Al(CH3)2(a) + MoOCl3(a) → Al(CH3)2Cl(a) + MoOCl2(a) on a Mo(110) surface / RPBE//rev-vdW-DF2 (remark: this method puts whole depositions too far uphill) / reaction energy E_rxn, non-interacting separate adsorbates -0.04 eV
SiMe3(NHSiMe3) adsorbed on bare AlN(10-10), molecularly adsorbed at 0.59 per nm² / RPBE-D3//r2SCAN+rVV10 (remark: not checked against measurements; at best metastable, as a reacted form is lower in r2SCAN+rVV10) / adsorbate binding energy E_b (more negative = stronger binding) -1.97 eV
CCN(ads) → C2(ads) + N(ads) on CoSi(100) with mixed Co/Si termination / harmonic transition-state theory on r2SCAN+rVV10//rev-vdW-DF2 (remark: the same calculation in rev-vdW-DF2 missed its lab check on barriers; the slab's lower magnetic state isn't used) / log10 of the forward rate constant in s⁻¹ at 200 °C -1.8 / log10 of the forward rate constant in s⁻¹ at 300 °C 0.7 / log10 of the forward rate constant in s⁻¹ at 400 °C 2.4
TaN(100) (cubic, clean, distorted), C atom (in CH3; bonded to 3 H, and to Ta of the surface; one of 2 alike) of reacted InMe3 (split into CH3In (on Ta) and 2 × CH3 (on Ta)), surface coverage 0.65 nm⁻² / r2SCAN ΔSCF on r2SCAN+rVV10 geometries (remark: not checked against measurements; the thin slab distorts; the surface is metastable, as it has a lower form; the slab is probably too thin, so it may be 0.4 eV off; other products may be lower) / ΔBE(C 1s) vs. C bonded to 3 H and In in InMe3(g) (adsorbate-free surface work function added) -2.35 eV / initial-state part of the C 1s shift (relative to C bonded to 3 H and In in gaseous InMe3, after adding the adsorbate-free surface's work function) -0.24 eV / final-state (screening) part of the C 1s shift (relative to C bonded to 3 H and In in gaseous InMe3, after adding the adsorbate-free surface's work function) -2.11 eV
Os (osmium) [#194], unsupported (0001) film with a thickness of 0.86 nm, made, 4-layer slab / r²SCAN (remark: this method missed its lab check on elements' work functions) / workfunction ϕ 5.36 eV
the reaction CH3CH(CH3)OH* → CH3CH(CH3)O* + H* on Ru(0001) precovered with 1.9 (EtCp) per nm², 1.59 nm² cell / r2SCAN+rVV10//rev-vdW-DF2 (remark: the same calculation in rev-vdW-DF2 missed its lab check on clean surfaces' barriers; the clean surface's cell may differ in width) / E_TS(covered) − E_TS(clean), both relative to the gas phase -0.05 eV
Ga-Zn-O in the amorphous phase (Ga:Zn at. ratio 5:1), O atom (bonded to 2 Ga and 1 Zn; 2.84 Å from the defect) at an O vacancy holding one H (charge +1; as H on metal; the missing O was bonded to 3 Ga; nearest metals Ga at 2.0 Å, Ga at 2.4 Å, Ga at 2.5 Å, Ga at 3.1 Å and Zn at 3.5 Å) / HSE06 on r2SCAN geometries (remark: such values missed their lab check; a learned potential made the glass; the sign means little, as η is near 1) / C_Q (e²qQ/h) of ¹⁷O -3.83 MHz
exit-channel complex of the gas-phase MoOF4 + Al(CH3)2Cl → MoOClF3 + Al(CH3)2F ligand exchange, in the singlet electronic state / ωB97X-V / Mo-F bond length (bond that breaks during the reaction) 2.21 Å / Mayer bond order for the molybdenum–fluorine bond that undergoes cleavage in the reaction 0.32 / Al-Cl bond length (bond that breaks during the reaction) 3.68 Å / Mayer bond order for the aluminum–chlorine bond that undergoes cleavage in the reaction 0.00 / Mo-Cl bond distance (bond that forms during the reaction) 2.26 Å / MBO of the Mo–Cl bond that forms in the reaction 1.20
the reaction cyclo[C(CHCH3)CHCHCHCH]* + O* → cyclo[C(CHCH2)CHCHCHCH]* + OH* on Co(0001) / r2SCAN+rVV10//rev-vdW-DF2 (remark: not checked against measurements) / reaction energy E_rxn, non-interacting separate adsorbates -0.28 eV
polar orthorhombic (Pca21) Hf0.5Zr0.5O2 with Mg on 3.12% of the cation sites and compensating vacancies on 1.56% of the O sites, (111) film at 0% biaxial strain, one quasi-random Zr16Hf15MgO63 cell, uniform polarization reversal with oxygen crossing the cation planes, through Pbcm / LDA (remark: the same calculation in r2SCAN+rVV10 missed its lab check; real films switch at far lower fields) / forward-switching intrinsic E_c, from the steepest gradient of the energy–polarization path 17.1 MV/cm / intrinsic coercive field from the maximum slope of the switching path, backward 16.7 MV/cm
loss of a C atom from CCN* to the Ir(211) surface, leaving CN* + C* / rev-vdW-DF2 (remark: this method missed its lab check) / activation energy from the adsorbed reactant 0.96 eV
aqueous conversion of [Co(C3H6NO3)(H2O)4]⁺ (octahedral, quartet, ligand bound by 1 amine N and 1 carboxyl O, protonated at alcohol O) to [Co(C3H6NO3)(H2O)3]⁺ (octahedral, quartet, ligand bound by 1 alcohol OH, 1 amine N and 1 carboxyl O, protonated at coordinated alcohol O), balanced by liquid water; ligand, in any protonation state: L-serinate / ωB97M-V/SMD//B3LYP-D4 with 12 explicit outer waters and a learned potential's vibrations (remark: not checked against measurements; unsure by about 10 kJ/mol) / standard Gibbs energy change at 25 °C 14.0 kJ mol⁻¹
the reaction CuO* → Cu* + O* on Cu(111) / harmonic transition-state theory on rev-vdW-DF2 (remark: this method missed its lab check on barriers; the saddle has no imaginary mode on a rigid slab) / log10 of the forward rate constant in s⁻¹ at 200 °C 11.4 / log10 of the forward rate constant in s⁻¹ at 300 °C 11.5 / log10 of the forward rate constant in s⁻¹ at 400 °C 11.7 / base-10 logarithm of the per-site reverse rate constant in s⁻¹ at 300 °C and unit coverages 10.8
a-InGaZnO4 (low density, 5.53 g/cc), In atom (bonded to 5 O; 3.81 Å from the defect) at interstitial H (charge -1; as H on metal; nearest metals Zn at 1.6 Å, Zn at 1.7 Å, Zn at 2.9 Å, Zn at 3.1 Å and In at 3.3 Å) / r²SCAN (remark: not checked against measurements; a learned potential made the glass; usually not the lowest form at this charge; without the cell's charged background, about 0.2 eV higher per unit of positive charge; with the core hole its sign may differ) / initial-state chemical shift of the In 1s binding energy from its mean in the defect-free film -0.13 eV / initial-state In 1s core-level shift (CLS) from the same atom's binding energy in the pristine structure -0.04 eV
e + SiFBr → F + SiBr+ + 2e (dissociative ionization, gas phase) / ωB97M-V//ωB97X-D3(BJ) (remark: not checked against measurements) / thermodynamic threshold energy at 0 K 13.44 eV
TaAs (tantalum arsenide) [#109], unsupported (001) film with a thickness of 0.59 nm, made, asymmetric slab of 4 atomic layers, Ta-terminated top surface / r²SCAN (remark: this method missed its lab check on elements' work functions; magnetic here, unlike the bulk, perhaps spuriously) / work function Φ averaged over both faces 4.40 eV
anatase titanium dioxide [#141], Fe substituting for Ti, charge -2, spin 2, about D2d symmetry, nucleus: Ti with 6 O at 1.87 to 2.02 Å, 3.02 Å from the atom with the most spin, mean of 4 alike / r2SCAN on HSE06 geometries / net spin within the atom's Voronoi cell -0.009 electrons
180° domain wall parallel to (10-10) in Al0.954Sc0.046N (wurtzite, P6_3mc), zigzag inversion domain wall IDB*, one random distribution of the alloying elements, 216 sites in the model / LDA on r2SCAN+rVV10 geometries (remark: not checked against measurements) / domain-wall energy 239 mJ/m² / mean energy barrier for one-step propagation of a planar domain wall 506 mJ/m²
cleavage of the Si-N bond in Si(OH)3-NHSiH3 (Si3N4 cluster model) by aqueous HF in the presence of H3PO4, reactants plus 3 explicit H2O, preformed etchant complex conc. 1 M, associative mechanism / PBE0-D3(BJ)/SMD//B3LYP-D4 (remark: this method missed its lab check) / free energy of the pre-reaction complex with respect to the isolated reactants at 25 °C 14.7 kJ mol⁻¹ / G(TS1) − G(separated reactants) for Si–F formation at 25 °C 43.1 kJ mol⁻¹ / free energy of the adduct intermediate relative to the isolated reactants at 25 °C -7.1 kJ mol⁻¹ / Gibbs free energy of the product complex relative to the separated reactants at 25 °C -52.7 kJ mol⁻¹
gas-phase dissociative ionization e⁻ + AlMe2(NEtMe) → AlMe(NEtMe)⁺ + CH3 + 2 e⁻ / CCSD(T)//ωB97X-D3(BJ) (remark: not checked against measurements) / thermodynamic threshold energy at 0 K 9.50 eV
Al-doped m-Hf0.75Zr0.25O2 (P21/c), 12.5 cat% Al, with 3.12% compensating O vacancies, σ = 0, single SQS configuration, Hf21Zr7Al4O62 / GGA-PBEsol (remark: not checked against measurements) / shortest lattice parameter of the pseudocubic cell 5.089 Å / median of the three pseudocubic lattice parameters 5.100 Å / max(a_pc, b_pc, c_pc) 5.295 Å
gas-phase reaction Cu(OiPr) → Cu(OH) + propene / CCSD(T)//PBE0-D3(BJ) (remark: not checked against measurements; a large T1 diagnostic) / 298 K reaction enthalpy 64.3 kJ mol⁻¹
MoSi2 (molybdenum disilicide) [#139], Ni diffusing by the vacancy mechanism, substitutional on the Si site, paired with V_Si / r²SCAN / Bader atomic charge of nickel in the transition-state configuration -0.23 e / magnetic moment of Ni at the transition state 0.73 μ_B / relaxation volume at the saddle point 0.0 Å^3 / shortest Ni–Si separation in the transition-state geometry 2.39 Å / shortest Ni–Mo separation in the transition-state geometry 2.62 Å
an adatom of Al on free-standing monolayer phosphorene / rev-vdW-DF2 / stable charge state at midgap Fermi level 1 e
an isolated pair of neutral Ir atoms, lowest electronic state found, relative to the separate atoms / scalar-relativistic LDA (remark: not checked against measurements) / two-body interaction energy at 0.45 Å separation 7753.2 eV / two-body interaction energy at 0.5 Å separation 5413.4 eV / two-body interaction energy at 0.6 Å separation 2755.1 eV / two-body interaction energy at 0.7 Å separation 1514.2 eV / two-body interaction energy at 0.8 Å separation 866.4 eV / two-body interaction energy at 0.9 Å separation 508.3 eV
Nb (niobium) [#229], unsupported (110) film with a thickness of 0.7 nm, made, 3-layer slab at 300 K, current in the [001] direction / r²SCAN (remark: not checked against measurements) / conductance per unit width in the ballistic limit 15.4 G₀/nm / Sharvin conductance per unit cross section G_Sh/A 1.69 ×10¹⁵ S/m² / ballistic G/A as a fraction of the bulk value 0.886 / CRTA conductivity divided by the bulk value at identical τ 0.900
dried amorphous SiO2 with 1.4 × 10¹⁴ free OH/cm² and strained, exposed surface Si, reaction O-H* + Ge2H6 → O-GeH2(GeH3)* + H2, 1.45 nm² of surface per supercell / r2SCAN+rVV10 (remark: this method missed its lab check on barriers; one patch of a glass that a learned potential made; the slab has a lower form) / activation energy from the adsorbed state 2.02 eV / ΔE‡ relative to the separated reactants 1.50 eV
second transition state for Si–O bond cleavage in Si(OSiH3)F2-OSiH3 (SiO2 cluster model) by HCl in aqueous solution, 3 further explicit waters, etchant at 1 mol/L, its parts already together, associative path; at this point: Si-Cl forms and H transfer / ωB97M-V/SMD//B3LYP-D4 / Wiberg bond index of the Si–O bond to the leaving group 0.51 / q_IAO(central Si) 1.86 e / net atomic charge of the leaving O from IAO population analysis -0.92 e / Wiberg index for the partially formed Si-Cl bond 0.36
Sc-doped rutile TiO2 with 2 Sc replacing Ti and 1 O vacancy per 8 formula units, single-domain (101) thin film coherent with SnO2, at 0 K and constant strain, energetically preferred among sampled configurations, P1 structure, axes of the rutile parent cell / LDA (remark: the same calculation in r2SCAN+rVV10 missed its lab check; undoped rutile TiO2 comes out much too soft) / large-signal ε_r (E ⊥ film plane, ±1 MV/cm) 37.9 / electric-field-induced polarisation at 1 MV/cm along the stiffer of the two film-normal directions 3.26 μC cm⁻² / dielectric energy storage density under 1 MV/cm perpendicular to the film for the stiffer field sign 1.62 J/cm³
RuAl [Pm-3m], 0.2 at.% excess Al / RPBE + dilute-defect thermodynamics (remark: the same calculation in r2SCAN missed its lab check on diffusion in compounds; uses lower magnetic states in which it wasn't relaxed) / effective diffusion activation energy at 300 °C, Al-site vacancy mechanism, E_f + E_m 5.43 eV / effective diffusion activation energy at 300 °C, Ru-site vacancy mechanism, E_f + E_m 2.85 eV / apparent diffusion activation energy at 300 °C, Al antisite–vacancy complex mechanism, formation plus migration 2.92 eV / apparent diffusion activation energy at 300 °C, Ru antisite–vacancy complex mechanism, formation plus migration 6.98 eV / apparent activation energy for interstitial-mediated diffusion at 300 °C, Ru interstitial, formation plus migration 5.62 eV
amorphous In-Ga-Zn-O (In:Ga:Zn = 2:1:1), O atom (bonded to 1 In and 2 Zn; 3.80 Å from the defect) at interstitial H (charge -1; as a hydroxyl; nearest metals In at 2.7 Å, In at 2.8 Å, In at 2.9 Å, Ga at 2.9 Å and Ga at 2.9 Å) / LAK on r2SCAN geometries (remark: such values missed their lab check; a learned potential made the glass; metals trap two of the electrons, and in HSE06 such forms are almost never as stable as charge +1; includes a lasting rearrangement of the glass; the sign means little, as η is near 1) / C_Q (e²qQ/h) of ¹⁷O -3.69 MHz
gaseous ZrI2, name: zirconium diiodide / PBE0-D3(BJ)//ωB97X-D3(BJ) (remark: not checked against measurements; a ground state's spin is unsure) / adiabatic electron affinity (AEA) 1.49 eV